First-principles data

Calculations on Fe2LiIO6 (R3) (constrained to the LiNi2IO6 lattice) with hybrid DFT (HSE06) yield a theoretical band gap E_g of 2.56 eV.